Computed values

orthorhombic ordered Zr0.5Ti0.5Si (space group No. 59) was studied in PET-OMAD-S (machine-learned potential), where its softest optical mode frequency at q = 0 (negative if unstable) equals -77.72 cm^-1.

Within PET-OMat-S (machine-learned potential), trigonal Cu2Al3 (space group No. 164) (-1.6% biaxial strain in the (0001) plane) is found to have a softest optical mode frequency at q = 0 (negative if unstable) of 133.7 cm^-1.

Within MACE-MPA-0 (machine-learned potential), monoclinic TiTaVSi6 (space group No. 3) is found to have a softest optical mode frequency at q = 0 (negative if unstable) of 143.3 cm^-1.

tetragonal Ti2PdZn (space group No. 123) (-3% biaxial strain in the (001) plane) was studied in PET-OMAD-S (machine-learned potential), where its softest optical mode frequency at q = 0 (negative if unstable) equals 121.9 cm^-1.

Within PBE, tetragonal Sr2SnPbO6 (space group No. 123) is found to have a softest optical mode frequency at q = 0 (negative if unstable) of -113.8 cm^-1.

layered lithium cobalt oxide (+0.5% uniaxial strain along [0001]) was studied in PBE, where its softest optical mode frequency at q = 0 (negative if unstable) equals 218.9 cm^-1.

triclinic SbAsP2 (space group No. 1) was studied in MACE-MPA-0+D3(BJ) (machine-learned potential), where its softest optical mode frequency at q = 0 (negative if unstable) equals 78.34 cm^-1.

Within PBE, vacancy-ordered double perovskite rubidium hexachlorotellurate (-3.6% biaxial strain in the (001) plane) is found to have a softest optical mode frequency at q = 0 (negative if unstable) of -30.73 cm^-1, an average ε∞ of 3.224, an isotropically averaged refractive index n(λ → ∞) of 1.796 and a double refraction (ne − no) of -0.007. In the lab, unstrained Rb2TeCl6 (K2PtCl6 type, Fm-3m) shows a refractive index of 1.867 (at 589 nm).

Within PBE, tetragonal Mg2AsH (space group No. 123) is found to have a softest optical mode frequency at q = 0 (negative if unstable) of 106.3 cm^-1.

cubic Ba2PbSnO6 (space group No. 225) was studied in MACE-MPA-0 (machine-learned potential), where its softest optical mode frequency at q = 0 (negative if unstable) equals -108.0 cm^-1.

Within SevenNet-0 (machine-learned potential), HfWO5 (space group Amm2) is found to have a softest optical mode frequency at q = 0 (negative if unstable) of -85.27 cm^-1.

trigonal YInN2 (space group No. 156) was studied in LDA, where its softest optical mode frequency at q = 0 (negative if unstable) equals 107.4 cm^-1.

MgHg2ZnSe4 (space group Pmm2) was studied in PBEsol, where its softest optical mode frequency at q = 0 (negative if unstable) equals 16.74 cm^-1.

trigonal HfZr2Si3C6 (space group No. 157) was studied in MACE-MPA-0 (machine-learned potential), where its softest optical mode frequency at q = 0 (negative if unstable) equals 85.77 cm^-1.

Within PET-OMat-S (machine-learned potential), O3-potassium chromite (remark: not the ground state) is found to have a softest optical mode frequency at q = 0 (negative if unstable) of 126.9 cm^-1.

trigonal ordered MoSe0.5Te1.5 (space group No. 156) (+2% uniaxial strain along [0001]) was studied in rVV10, where its softest optical mode frequency at q = 0 (negative if unstable) equals 19.74 cm^-1.

Within GFN1-xTB (tight binding), rock-salt vanadium carbide (+1.6% biaxial strain in the (001) plane, other dimensions held) is found to have a softest optical mode frequency at q = 0 (negative if unstable) of 388.9 cm^-1.

CrTi6C4Si (space group P-6m2) was studied in PET-OMat-S (machine-learned potential), where its softest optical mode frequency at q = 0 (negative if unstable) equals 71.26 cm^-1.

rhombohedral ordered Sn0.25Si0.75 (space group No. 160) was studied in PET-OMAD-S (machine-learned potential), where its softest optical mode frequency at q = 0 (negative if unstable) equals 62.88 cm^-1.

tetragonal Ga2S2Te (space group No. 109) (at 2 GPa) was studied in PET-OMat-S+D3(BJ) (machine-learned potential), where its softest optical mode frequency at q = 0 (negative if unstable) equals 50.11 cm^-1.

Within GFN1-xTB (tight binding), SiGe (space group Pmna) (-2% biaxial strain in the (001) plane) is found to have a softest optical mode frequency at q = 0 (negative if unstable) of 61.85 cm^-1.

rhombohedral ordered In0.5Ga0.5P0.5As0.5 (space group No. 160) (+2.4% biaxial strain in the (0001) plane) was studied in PBE+D3(BJ), where its softest optical mode frequency at q = 0 (negative if unstable) equals 54.56 cm^-1.

Within SevenNet-l3i5 (machine-learned potential), monoclinic HfZr2SiO8 (space group No. 10) is found to have a softest optical mode frequency at q = 0 (negative if unstable) of -225.4 cm^-1.

hexagonal LaHg2 (space group No. 191) (-1% biaxial strain in the (0001) plane) was studied in PET-OMat-S (machine-learned potential), where its softest optical mode frequency at q = 0 (negative if unstable) equals 33.41 cm^-1.